compound  symmetry  system  functional  HSE06 diffusion barrier for interstitial copper along the most favourable path [eV]
Mg<sub>6</sub>Ga<sub>2</sub>O<sub>9</sub>  No. 162  ion: Cu, by: interstitial, directions: 1  HSE06 (on a learned potential's structures, which DFT didn't relax again where its forces were small, with any size correction from that potential's own relaxations, and in HSE06's lattice)  3.49
MgTiN<sub>2</sub>  No. 227  ion: Cu, by: interstitial, directions: 1  HSE06 (on a learned potential's structures, which DFT didn't relax again where its forces were small, with any size correction from that potential's own relaxations, and in HSE06's lattice)  1.72
LaBiAl<sub>2</sub>O<sub>6</sub>  No. 26  -  HSE06 (on a learned potential's structures, which DFT didn't relax again where its forces were small, with any size correction from that potential's own relaxations, and in HSE06's lattice)  1.72
perovskite GdGaO<sub>3</sub>  -  -  a search for hops corrected in HSE06 (with a learned potential, which alone relaxed some or all structures)  0.68